DFT results

crystal & system & functional & remark & bond length B-Cl [Å] & bond length B-F (to the surface) [Å] & height above the adsorbate-free surface's top heavy atom [Å] \\
\hline
F/Si(100)-(2×1) (1 ML, one F per dimer atom) & B atom (in BCl2; bonded to 2 Cl, and to F of the surface) of reacted BCl3 (split into BCl2F (with F from the slab, with no bond to the surface) and Cl (on Si)), coverage 0.85 per nm² & r2SCAN+rVV10 & other products may be lower & 1.74 & 1.32 & 1.7 \\